Calculated properties

r2SCAN+rVV10 predicts that C12H20O4 (space group P21) has an energy offset between the first and second valence bands of 0.18 eV. r2SCAN predicts that intermetallic Mg2Pd3Sn (space group Cmmm) has a single-crystal elastic constant C11 of 182 GPa, a single-crystal elastic constant C12 of 58.8 GPa, a single-crystal elastic constant C13 of 105 GPa, a single-crystal elastic constant C22 of 176 GPa, a single-crystal elastic constant C23 of 108 GPa and a single-crystal elastic constant C33 of 133 GPa. r2SCAN gives calcium rhodium indium germanide (Ca2Rh5InGe2) (space group P4/mbm) an ε1 at 633 nm of -4.4 and an imaginary relative permittivity (2nk) at 633 nm of 19. r2SCAN+rVV10 predicts that CsRbGeS3 (space group C2/m) has a hydrostatic pressure coefficient of the energy gap of 0.1 meV/GPa, a calculated dE_g/d ln V of 0.00 eV, a calculated direct band gap deformation potential ∂Eg,dir/∂ln V of -0.63 eV and a K of 19.1 GPa. r2SCAN gives intermetallic La3Pd2Sn4 (space group C2/m) a D(EF) of 0.52 per eV per atom. r2SCAN gives Mg5Rh4Ag (space group P4/mmm) an enthalpy of formation of -0.44 eV per atom. r2SCAN+U+rVV10 predicts that CoCm7Cl12 (space group R-3) has a Co–Cm nearest-neighbour distance of 2.62 Å and a dNN(Cm–Cl) of 2.75 Å. r2SCAN gives Ta4GeC2 (space group Cmcm) a Ta–C nearest-neighbor distance of 2.15 Å and a Ta–Ge nearest-neighbor distance of 2.56 Å. r2SCAN+U gives V4O3F9 (space group P1) a ΔE_hull of 0.0 meV per atom and a crystal density of 3.48 g/cm³. r2SCAN gives intermetallic Sc2Pt2InAl3 (space group Cm) an unscreened Drude ħω_p of 3.92 eV, a smallest eigenvalue of the unscreened plasma frequency tensor of 2.92 eV, a lowest plasmon energy of 15.20 eV, a LSPR quality factor −ε′/ε″ (λ = 633 nm) of 0.11, a solar absorptance of an opaque sample of 44 % and a T_lum (film thickness 10 nm) of 26 %. r2SCAN predicts that intermetallic MnPd9Ga2 (space group P4/mmm) has an electron occupation of the 4p subshell per gallium atom of 2.0 and an occupied Ga 4p band center relative to the Fermi level of -3.88 eV. r2SCAN+rVV10 gives Tl4OsO5 (space group I4) a density of states effective mass for electrons of 5.3 m_0, an effective density of states in the conduction band at 300 K of 3e+20 per cm³, an energy separation between the two lowest conduction bands of 0.18 eV, an effective mass of a hole (m*h) of 2.2 m_0, a valence-band density-of-states effective mass of 7.1 m_0 and a valence-band effective DOS at 300 K of 4.7e+20 per cm³.